Simulation summary

Compound & Symmetry & Theory & Calculated excess of the least direct gap over the band gap in TASK [eV] \\
\hline
triclinic Ca$_2$Ti$_5$O$_{12}$ & P-1, no. 2 & TASK & 0.15 \\
orthorhombic BeP$_2$S$_6$ & Fdd2, no. 43 & TASK & 0.02 \\